## Ni9GeSb2 (space group P4/mmm)
PET-OMat-S (machine-learned potential) results
E_form: -0.18 eV atom⁻¹

## BaNiCu2 (space group #166)
PET-OMat-S (machine-learned potential) results
Voigt–Reuss–Hill shear modulus: 19.58 GPa
Young's modulus (Voigt–Reuss–Hill average): 52.37 GPa
elastic tensor component C11: 119.2 GPa
elastic tensor component C12: 47.83 GPa
elastic tensor component C13: 23.06 GPa
elastic tensor component C33: 76.32 GPa

## FeCu7 (space group Fm-3m)
MACE-MPA-0 (machine-learned potential) results
E_form: 0.11 eV atom⁻¹

## 2H-tantalum(IV) sulfide, ε_biax = +1% in the (0001) plane, all other strains zero
DFT (LDA) results
DOS near EF (about ±0.2 eV): 0.801 states/eV per atom
energy difference ΔE with respect to the unstrained lattice: 3.012 meV/atom
average in-plane stress (tensile positive): 2.767 GPa

## ThCu2As2 (space group #164)
DFT (r2SCAN) results
remark: doubtful: the cell is unstable against strain in DFT
elastic tensor component C44: 1.84 GPa
VRH Poisson's ratio: 0.404

## Ba3Y2MoO9 (space group #164)
evGW0@r2SCAN results
computed bandgap: 3.91 eV

## AuGaSe2 (space group #72)
SCAN results
electron band mass: 0.16 m_0

## MoSiO2 (space group P3m1)
hybrid DFT (HSE06) results
DOS near EF (about ±0.2 eV): 0.196 states/eV per atom
average Fermi velocity: 7.424 10⁵ m/s

## HfIrNi (space group #63)
SevenNet-0 (machine-learned potential) results
volume per atom: 15.7 Å³/atom

## CeMnCuGe2 (space group #119)
TM results
volume per atom: 17.2 Å³/atom

## Y4CPb2 (space group #139)
DFT (r2SCAN) results
volume per atom: 26.6 Å³/atom

## BaMg2Si2O7 (space group #15), uniaxial [100] strain of -2%
rigid-ion Morse (force field) results
energy difference ΔE with respect to the unstrained lattice: 1.101 meV/atom
longitudinal stress in uniaxial tension (+) or compression (−): -1.327 GPa

## ordered Ga0.75Al0.25P0.75As0.25 (space group #25)
PET-MAD-S 1.6 (machine-learned potential) results
volume per atom: 20.9 Å³/atom

## Bi2CF2 (space group #164), keeping the Y2CF2 lattice
DFT (r2SCAN) results
B0: 183 GPa

## SeO4 (space group C2/c)
rVV10+SOC results
remark: not the ground state
net magnetic moment μ: 0.40 μB/atom

## Ni7Cd (space group Fm-3m), on the lattice of Ni7Zn
DFT (r2SCAN) results
remark: doubtful
B0: 266 GPa

## L12 TiRh3, under +5.4% shear between [110] and [001]
HLE17 results
computed bandgap: 0.00 eV
lab value: unstrained TiRh3 (Pm-3m): band gap 0 eV (a metal, no gap)

## KO (potassium peroxide) (space group #64), uniaxial [100] strain of +1.5%
mBJ results
computed bandgap: 5.75 eV

## Sr2RuZnO6 (space group #12)
CHGNet 0.3.0 (machine-learned potential) results
Voigt–Reuss–Hill shear modulus: 33.61 GPa
Young's modulus (Voigt–Reuss–Hill average): 92.39 GPa
VRH Poisson's ratio: 0.374
polycrystalline longitudinal elastic wave velocity vl: 5.406 km/s
aggregate shear-wave velocity VS: 2.421 km/s
θD from the mean sound velocity: 348.8 K

## tetragonal zirconium oxysulfide
DFT (r2SCAN) results
elastic tensor component C33: 287.6 GPa
elastic tensor component C44: 96.23 GPa
VRH Poisson's ratio: 0.278
polycrystalline longitudinal elastic wave velocity vl: 7.378 km/s
aggregate shear-wave velocity VS: 4.090 km/s
θD from the mean sound velocity: 565.8 K

## Mg2BeZn2Te5 (space group I-4m2), -2.4% uniaxial strain along [110]
PET-OMAD-S (machine-learned potential) results
energy difference ΔE with respect to the unstrained lattice: 1.699 meV/atom
longitudinal stress in uniaxial tension (+) or compression (−): -0.778 GPa

## Sn9Si2C (space group P3m1), -2.4% uniaxial strain along [1-100]
optB86b-vdW results
DOS near EF (about ±0.4 eV): 0.226 states/eV per atom

## V7Mn (space group #139)
hybrid DFT (HSE06) results
lowest Γ-point phonon frequency excluding acoustic modes (imaginary reported as negative): 110.6 1/cm

## Zr2Co2Cu (space group C2/c)
DFT (r2SCAN) results
DOS near EF (about ±0.2 eV): 0.923 states/eV per atom